Calculated properties

hydroxylated monoclinic ZrO2(-111), with 4.5 bridging OH per nm², reaction O-H* + Zr(NMe2)4 → O-Zr(NMe2)3* + HNMe2 (Zr(NMe2)4 = tetrakis(dimethylamido)zirconium) at a full inhibitor layer of acetylacetone (enol) (bound by Hacac + OH* → C5H7O2* + H2O; 3.0 per nm²), 1.33 nm² cell, gas at 10 Pa
functional: transition-state theory on optB88-vdW//r2SCAN+rVV10
remark: not checked against measurements; the inhibitors move aside, over an unknown barrier; with estimated vibrations
Arrhenius Ea of the reaction from the adsorbed state at 250 °C: 2.65 eV
log10 of the rate constant from the adsorbed state in s⁻¹ at 250 °C: -18.7
log10 of the reactive sticking probability at 250 °C: -31.2

GaN(0001) fully covered by OH and H2O in a 3:1 ratio, one per top Ga site, reaction O-H* + MoF6 → O-MoF5* + HF, supercell area 1.05 nm², p_gas = 10 Pa
functional: transition-state theory on HSE06-D3(BJ)//r2SCAN+rVV10
remark: r2SCAN+rVV10 missed its lab check on sticking probabilities; a higher saddle may lie on the way; includes a surface proton's move; the polar slab has an unscreened field; the slab has a lower form
Arrhenius Ea of the reaction from the adsorbed state at 250 °C: 0.49 eV
log10 of the rate constant from the adsorbed state in s⁻¹ at 250 °C: 9.1

amorphous HfO2 with 6.7 OH per nm², reaction O-H* + Mo(PhEt)2 → O-Mo(PhEt)(PhEt·H)* (Mo(PhEt)2 = bis(ethylbenzene)molybdenum), 1.19 nm² cell, gas at 10 Pa
functional: transition-state theory on HSE06-D3(BJ)//r2SCAN+rVV10
remark: r2SCAN+rVV10 missed its lab check on sticking probabilities; a lower path may exist; crowded by its periodic images; one patch of a glass that a learned potential made
Arrhenius Ea of the reaction from the adsorbed state at 250 °C: 1.77 eV
log10 of the rate constant from the adsorbed state in s⁻¹ at 250 °C: -5.2
decadic logarithm of the reverse reaction rate constant, k in s⁻¹, at 250 °C: 3.3
log10(r_fwd / s⁻¹) per site at 250 °C, reverse reaction neglected: -5.2

H/Si(110) (1 H on each first-layer Si), reaction Si-H* + HfCp(NMe2)3 → Si-Hf(C5H5)(NMe2)2* + HNMe2 (HfCp(NMe2)3 = (cyclopentadienyl)tris(dimethylamido)hafnium), supercell area 1.25 nm², p_gas = 10 Pa
functional: transition-state theory on rev-vdW-DF2//r2SCAN+rVV10
remark: this method missed its lab check on sticking probabilities; a higher saddle may lie on the way
Arrhenius Ea of the reaction from the adsorbed state at 250 °C: 0.65 eV
log10 of the rate constant from the adsorbed state in s⁻¹ at 250 °C: 6.2
log10 of the reactive sticking probability at 250 °C: -8.2

bare Cu(111), reaction [C3H3N2]* + Ru(tmm)(CO)3 → [C3H3N2]Ru(tmm)(CO)2* + CO (Ru(tmm)(CO)3 = tricarbonyl(trimethylenemethane)ruthenium) at a full inhibitor layer of imidazole (bound by imidazole → C3H3N2* + ½ H2; 6.1 per nm²), 1.48 nm² cell, gas at 10 Pa
functional: transition-state theory on r2SCAN+rVV10
remark: not checked against measurements; from a constrained structure, not a true saddle; with estimated vibrations
Arrhenius Ea of the reaction from the adsorbed state at 250 °C: 3.27 eV
log10(ν / s⁻¹) of the reaction out of the adsorbed state at 250 °C: 12.6
log10 of the rate constant from the adsorbed state in s⁻¹ at 250 °C: -18.9
log10 of the reactive sticking probability at 250 °C: -33.2

bare W(110), reaction Mo(CO)6 → Mo(CO)6* (between the inhibitors) at a full inhibitor layer of (dimethylamino)dimethyl(octyl)silane (bound by SiMe2(nOct)(NMe2) → SiC11H26N* + CH3*; 1.3 per nm²), 1.48 nm² cell, gas at 10 Pa
functional: transition-state theory on rev-vdW-DF2//r2SCAN+rVV10
remark: not checked against measurements; from a constrained structure, not a true saddle; the inhibitors move aside, over an unknown barrier; the top may be a constrained point on the way into the layer; with estimated vibrations
Arrhenius Ea of the reaction from the adsorbed state at 250 °C: 0.69 eV
log10 of the rate constant from the adsorbed state in s⁻¹ at 250 °C: 5.4
decadic logarithm of the reverse reaction rate constant, k in s⁻¹, at 250 °C: -18.0
log10 of the reactive sticking probability at 250 °C: -6.7

Ru(0001)-(1×1)-H with H in fcc sites, reaction Hf(NMe2)4 → C8H23HfN4* + H* (by C-H scission; Hf(NMe2)4 = tetrakis(dimethylamido)hafnium), supercell area 1.01 nm², p_gas = 10 Pa
functional: transition-state theory on rev-vdW-DF2//r2SCAN+rVV10
remark: this method missed its lab check on sticking probabilities; another reaction may be faster; from a constrained structure, not a true saddle; with estimated vibrations
Arrhenius Ea of the reaction from the adsorbed state at 250 °C: 1.02 eV
log10 of the rate constant from the adsorbed state in s⁻¹ at 250 °C: 4.1
decadic logarithm of the reverse reaction rate constant, k in s⁻¹, at 250 °C: 12.3
log10 of the reactive sticking probability at 250 °C: -8.3

TiC (100), bare, reaction Ru(EtCp)2 → C14H17Ru* + H* (by C-H scission; Ru(EtCp)2 = bis(ethylcyclopentadienyl)ruthenium) at a full inhibitor layer of butanethiol (bound by BuSH → C4H9S* + H*; 2.5 per nm²), supercell area 1.21 nm², p_gas = 10 Pa
functional: transition-state theory on rev-vdW-DF2//r2SCAN+rVV10
remark: not checked against measurements; an unconfirmed saddle; with estimated vibrations
Arrhenius Ea of the reaction from the adsorbed state at 250 °C: 2.26 eV
log10 of the rate constant from the adsorbed state in s⁻¹ at 250 °C: -8.6
decadic logarithm of the reverse reaction rate constant, k in s⁻¹, at 250 °C: 6.5
log10(r_fwd / s⁻¹) per site at 250 °C, reverse reaction neglected: -14.9